compound	system	method	remark	result
amorphous In-Zn oxide (In:Zn = 5:1)	H atom (neighbours In at 1.89 Å (which has 5 O), In at 1.92 Å (5 O); nearest O at 2.37 and 2.51 Å) at an O vacancy with one H 3.6 Å away (charge 0; as H on metal; the missing O was bonded to 4 In; the metals nearest to the vacant site are In at 2.0 Å, In at 2.2 Å, In at 2.4 Å, In at 2.5 Å and In at 3.5 Å)	LAK on r²SCAN geometries	not checked against measurements; a learned potential made the glass; it may ionize in a larger cell; this form is never the stable one in HSE06	isotropic part of the ¹H hyperfine tensor 15.1 MHz; smallest-magnitude principal value of the ¹H hyperfine tensor 14.3 MHz; middle eigenvalue of the ¹H hyperfine matrix (ordered by magnitude) 14.5 MHz; largest-magnitude eigenvalue of the ¹H hyperfine matrix 16.5 MHz
amorphous In-Ga-Zn oxide (In:Ga:Zn = 4:1:1)	H atom (neighbours Zn at 1.59 Å (which has 3 O), In at 1.86 Å (4 O); nearest O at 2.27 and 2.51 Å) at an O vacancy with one H 2.9 Å away (charge 0; as H on metal; the missing O was bonded to 3 In and 1 Zn; the metals nearest to the vacant site are In at 2.1 Å, In at 2.2 Å, Zn at 2.3 Å, In at 2.3 Å and In at 3.6 Å)	LAK on r²SCAN geometries	not checked against measurements; a learned potential made the glass; it may ionize in a larger cell; this form is never the stable one in HSE06	isotropic part of the ¹H hyperfine tensor 25.6 MHz; smallest-magnitude principal value of the ¹H hyperfine tensor 24.4 MHz; middle eigenvalue of the ¹H hyperfine matrix (ordered by magnitude) 24.7 MHz; largest-magnitude eigenvalue of the ¹H hyperfine matrix 27.7 MHz
non-crystalline In-Ga oxide of metal composition In:Ga = 1:5	H atom (neighbours Ga at 1.58 Å (which has 4 O); nearest O at 2.46 and 2.54 Å) at an O vacancy holding one H (charge 0; as H on metal; the missing O was bonded to 3 Ga; nearest metals Ga at 1.8 Å, Ga at 2.1 Å, Ga at 2.1 Å, In at 3.2 Å and Ga at 3.4 Å)	HSE06 on r²SCAN geometries	not checked against measurements; a learned potential made the glass; it may ionize in a larger cell; this form is never the stable one in HSE06	isotropic part of the ¹H hyperfine tensor 63.1 MHz; smallest-magnitude principal value of the ¹H hyperfine tensor 60.3 MHz; middle eigenvalue of the ¹H hyperfine matrix (ordered by magnitude) 61.6 MHz; largest-magnitude eigenvalue of the ¹H hyperfine matrix 67.4 MHz
underdense amorphous InGaZnO4 of density 5.53 g/cm³	H atom (neighbours Ga at 1.66 Å (which has 3 O), Zn at 1.83 Å (3 O); nearest O at 2.65 and 2.75 Å) at an O vacancy holding one H (charge 0; as H on metal; the missing O was bonded to 1 In, 1 Ga and 1 Zn; nearest metals Ga at 1.7 Å, Zn at 2.2 Å, In at 2.6 Å, Zn at 3.1 Å and Zn at 3.5 Å)	HSE06 on r²SCAN geometries	not checked against measurements; a learned potential made the glass; this form is never the stable one in HSE06	isotropic part of the ¹H hyperfine tensor 18.3 MHz; smallest-magnitude principal value of the ¹H hyperfine tensor 15.6 MHz; middle eigenvalue of the ¹H hyperfine matrix (ordered by magnitude) 15.9 MHz; largest-magnitude eigenvalue of the ¹H hyperfine matrix 23.5 MHz
non-crystalline In-Zn oxide of metal composition In:Zn = 2:1	H that isn't a hydroxyl's at an O vacancy holding one H (charge 0; with one electron trapped on metals)	HSE06 on r²SCAN geometries	not checked against measurements; a learned potential made the glass; such forms are almost never the stable ones; most sites may ionize in a larger cell; some sites aren't minima in HSE06; some sites ionize in HSE06; some sites have a separate and much higher structure than the next lower charge's	site-averaged isotropic hyperfine constant of ¹H (11 sites) 77 MHz; minimum isotropic ¹H hyperfine coupling constant over 11 sites 25 MHz; maximum isotropic hfc constant for ¹H (11 sites) 215 MHz; 1σ spread in A_iso(¹H) across 11 sites 67 MHz; isotropic ¹H hyperfine coupling, mean over the 4 sites where it's bonded to 2 In 111 MHz; Fermi contact term for ¹H, mean over the 3 sites bonded to 1 In and 2 Zn 37 MHz
Ga2O3 in the amorphous phase	H atom (neighbours Ga at 1.66 Å (which has 4 O), Ga at 2.15 Å (4 O); nearest O at 2.47 and 2.52 Å) at an O vacancy holding one H (charge 0; as H on metal; the missing O was bonded to 3 Ga; nearest metals Ga at 2.0 Å, Ga at 2.1 Å, Ga at 2.1 Å, Ga at 3.0 Å and Ga at 3.2 Å)	LAK on r²SCAN geometries	not checked against measurements; a learned potential made the glass; this form is never the stable one in HSE06	isotropic part of the ¹H hyperfine tensor 2.6 MHz; smallest-magnitude principal value of the ¹H hyperfine tensor 1.2 MHz; middle eigenvalue of the ¹H hyperfine matrix (ordered by magnitude) 1.5 MHz; largest-magnitude eigenvalue of the ¹H hyperfine matrix 5.2 MHz
non-crystalline In-Ga oxide of metal composition In:Ga = 1:2	H atom (neighbours Ga at 1.54 Å (which has 3 O), Ga at 1.94 Å (5 O); nearest O at 2.34 and 2.57 Å) at an O vacancy holding one H (charge 0; as H on metal; the missing O was bonded to 1 In and 2 Ga; nearest metals Ga at 1.7 Å, Ga at 1.9 Å, Ga at 3.0 Å, Ga at 3.2 Å and In at 3.3 Å)	HSE06 on r²SCAN geometries	not checked against measurements; a learned potential made the glass; it may ionize in a larger cell; this form is never the stable one in HSE06	isotropic part of the ¹H hyperfine tensor 2.8 MHz; smallest-magnitude principal value of the ¹H hyperfine tensor 1.5 MHz; middle eigenvalue of the ¹H hyperfine matrix (ordered by magnitude) 2.2 MHz; largest-magnitude eigenvalue of the ¹H hyperfine matrix 4.6 MHz
amorphous In-Ga-Zn-O (In:Ga:Zn = 5:1:6)	H atom (neighbours In at 1.92 Å (which has 4 O), In at 2.16 Å (5 O); nearest O at 2.53 and 2.68 Å) at an O vacancy holding one H (charge 0; as H on metal; the missing O was bonded to 1 In, 1 Ga and 1 Zn; nearest metals Zn at 1.7 Å, Ga at 1.8 Å, In at 2.3 Å, Zn at 3.4 Å and Zn at 3.5 Å)	r2SCAN	not checked against measurements; a learned potential made the glass; it may ionize in a larger cell; this form is never the stable one in HSE06	isotropic part of the ¹H hyperfine tensor 70.9 MHz; smallest-magnitude principal value of the ¹H hyperfine tensor 68.1 MHz; middle eigenvalue of the ¹H hyperfine matrix (ordered by magnitude) 69.1 MHz; largest-magnitude eigenvalue of the ¹H hyperfine matrix 75.4 MHz
amorphous In-Ga-Zn-O (In:Ga:Zn = 1:3:2)	H atom (neighbours Ga at 1.58 Å (which has 4 O), Zn at 2.09 Å (4 O); nearest O at 2.66 and 2.70 Å) at an O vacancy with one H 3.6 Å away (charge 0; as H on metal; the missing O was bonded to 1 Ga and 3 Zn; the metals nearest to the vacant site are Zn at 1.4 Å, Ga at 1.8 Å, Ga at 3.2 Å, Zn at 3.4 Å and Ga at 3.6 Å)	r2SCAN	not checked against measurements; a learned potential made the glass; this form is never the stable one in HSE06	isotropic part of the ¹H hyperfine tensor 1.5 MHz; smallest-magnitude principal value of the ¹H hyperfine tensor 0.6 MHz; middle eigenvalue of the ¹H hyperfine matrix (ordered by magnitude) 0.7 MHz; largest-magnitude eigenvalue of the ¹H hyperfine matrix 3.2 MHz